First-principles data

hexagonal Mg2ZnBN3 (space group P63/mmc)
functional: GLLB-SC
hole effective mass (harmonic mean over directions): 0.475 m_e

monoclinic HgMnF6 (space group C2/m)
functional: r2SCAN+rVV10
highest spin moment of any atom: 2.784 μB

Ba2AgAu4Sb3 (space group P-4m2)
functional: r²SCAN
cell volume per atom: 26.0 Å³ per atom

rhombohedral Ir2RhAl4 (space group R-3m)
functional: LDA
average DOS within approximately ±0.2 eV of the Fermi level: 0.424 states/eV per atom

tetragonal niobium(IV) selenide (NbSe2) (space group P42/mnm)
functional: rSCAN
theoretical bandgap: 0.00 eV
expt.: NbSe2 (P63/mmc): band gap 0 eV (a metal, no gap)

hexagonal Hf2Co3Si (space group P63/mmc)
functional: PBEsol+SOC
average DOS within approximately ±0.4 eV of the Fermi level: 0.836 states/eV per atom

cubic LiNi2 (space group Fd-3m)
functional: GGA-PBEsol
cell volume per atom: 11.8 Å³ per atom

triclinic C4H5NO4S (space group P-1), +1% equibiaxial strain in (100)
functional: rVV10
theoretical minimum direct band gap: 3.534 eV